DFT results

According to HISS, C on Si's site near the interface of nitrided SiO2 on the polar faces of 4H-SiC (0.9 Å into the amorphous SiO2 from interface 2, the C face, (000-1), of 4H-SiC against nitrided SiO2, at a site bonded to 1 C + 3 O) (remark: one site in one model; a metastable level in HSE06; includes a wider rearrangement of the stack; not converged with the cell's size; its depth differs with its charge; the same calculation in HSE06 missed its lab check) has a thermodynamic transition level ε(+2/+1) relative to the 4H-SiC valence band maximum of 0.26 eV.